DFT results

| Formula | Symmetry | Theory | Remark | Result |
|---|---|---|---|---|
| rhombohedral ZnIrH₆ | #148 | SevenNet-l3i5 (machine-learned potential) | doubtful: it relaxed to a cell whose proportions differ from the given one's by over 8% | Hill-averaged shear modulus GH 16.37 GPa; Young's modulus E in the Hill approximation 41.25 GPa; elastic stiffness constant C11 50.72 GPa; elastic stiffness constant C12 16.07 GPa; elastic stiffness constant C13 17.10 GPa; elastic stiffness constant C33 56.37 GPa |
| tetragonal Ta₂Co₂Al | #127 | PET-OMat-S (machine-learned potential) | - | formation enthalpy -0.30 eV atom⁻¹ |